First-principles data

The H_{i}–Ta_{Hf} center in polar orthorhombic HfO2 (Pca21) (charge -3, spin 1/2, about C1 symmetry, nucleus: Hf with 7 O at 2.06 to 2.19 Å, 3.48 Å from the atom with the most spin) was studied in r²SCAN on HSE06 geometries (remark: hardly checked against measurements for such a metal; the electron may be partly the host's own; the isotropic part lacks core polarization), where its Hf-177 isotropic HFCC equals 13.2 MHz and its ¹⁷⁷Hf dipolar HFC A_dip (A∥ = A_iso + 2A_dip) equals -0.41 MHz.